Simulation summary

| formula | space group | system | theory | remark | result |
|---|---|---|---|---|---|
| Ta2Si2CGe3 | Cmm2 | at 4 GPa | LDA | - | distance from germanium to the furthest atom in its first coordination sphere 2.930 Å; relative volume change -5.008 % |
| NbW2Mo2 | Cm | +2.4% biaxial strain in the (001) plane | PBE | - | V/N 17 Å^3/atom |
| CoAg | P-6m2 | no spin | PBEsol | doubtful | density of states within about 0.4 eV of the Fermi energy 1.986 states/eV per atom |
| Ge3Sn2C3 | P3m1 | at 4 GPa | rev-vdW-DF2 | - | relative volume change -5.113 % |
| MoO3 | - | nanosheet, in-plane εxx = εyy = -0.75% | HSE06 | - | ionisation energy 9.5 eV |
| Y3GeN3O2 | Fmm2 | +1.5% biaxial strain in the (001) plane, other dimensions held | PBEsol | - | theoretical direct gap Eg,dir 2.444 eV |
| ordered Hg0.75Zn0.25Te | P-4m2 | (001) biaxial strain, ε∥ = +2.4%, ε⊥ = 0 | LDA | without LO-TO splitting | highest-frequency Γ mode without LO–TO splitting 166 cm⁻¹ |
| Ba2ZrSnO6 | P4/mmm | -3% [001] uniaxial strain | PBEsol | - | unit-cell edge length a 4.205 Å; unit cell dimension c 8.030 Å; D_calc 6.791 g/cm3; mean nearest-neighbour distance 2.218 Å; d_min(Zr–first shell) 2.027 Å; distance from zirconium to the furthest atom in its first coordination sphere 2.102 Å |